First-principles data

## As monovacancy near the interface of HfO2-capped, Ga-terminated GaAs(001), depth 1.8 Å into GaAs from interface 1 (top cation-terminated GaAs(001)/HfO2 interface), bonded to 4 Ga
DFT-r2SCAN results
remark: one site in one model; the defect moves or rebonds away from this site; not converged with the cell's size; the same calculation in HSE06 missed its lab check
-1/-3 CTL relative to the GaAs VBM: 0.82 eV